First-principles data

1. Na2CsSbCl6 in R3: r2SCAN + spin-orbit coupling SOC-induced valence-band spin splitting 12 meV, ΔSO (conduction band) 0.55 eV, conduction-band spin splitting 22 meV, spin-splitting coefficient α for conduction electrons 0.20 eV Å
2. Zn3PdRh2 in Cmmm: r²SCAN imaginary part of the interband dielectric function at 3 eV 11, imaginary part of the interband dielectric function at 5 eV 4.8